[HSE06 ΔSCF on r2SCAN geometries] monoclinic ZrO₂, vacancy-F pair (V_O–F_O), charge +1, on the O site with 4 Zr at 2.15 to 2.27 Å and the O site with 3 Zr at 2.05 to 2.16 Å, atom: Zr with 5 O at 2.05 to 2.21 Å and 1 F at 2.17 Å, 2.2 Å from the defect (remark: such values missed their lab check, which had only other elements): core-level Zr 3d binding-energy shift (relative to the perfect crystal) = -0.54 eV